Computed values

Task: estimate the r2SCAN+rVV10 result for ZnGeP2(110) grown on cubic LaAlO3(110).
Answer: ideal work of separation 1.44 J m⁻², shortest distance across the interface 1.89 angstrom and interface dipole potential 1.69 eV